Computed values

crystal, symmetry, case, method, result
Ba4CeMn3O12, R-3m, -, r2SCAN+U, calculated smallest valence-to-conduction band separation at the same k-point 2.50 eV
LaPtSi2, Cmcm, -, r2SCAN meta-GGA, theoretical density 8.23 g/cm3; crystal binding energy relative to isolated atoms 5.84 eV atom⁻¹; DOS at EF 0.33 per eV per atom
CuSbF6, R-3, -, r2SCAN meta-GGA, volume per atom 14.9 Å³/atom
1T-LiTiS2, P-3m1, -, HSE06 hybrid DFT, magnetization M 0.00 Bohr magnetons per atom
CsSH, P4mm, -, r2SCAN meta-GGA, theoretical density 3.43 g/cm3; crystal binding energy relative to isolated atoms 2.91 eV atom⁻¹
NCl5, R3m, -, rev-vdW-DF2, theoretical density 2.20 g/cm3; ΔE vs. competing phases 319 meV atom⁻¹
Cs2GeTe3O12, R-3m, -, r2SCAN meta-GGA, ΔHf -1.43 eV atom⁻¹
Zr3N2Se2Br2, P-3m1, start: r²SCAN, G0W0@r2SCAN, smallest direct energy gap from single-shot GW with r²SCAN orbitals and eigenvalues 2.08 eV; r2SCAN-based G0W0 direct–fundamental gap difference 0.95 eV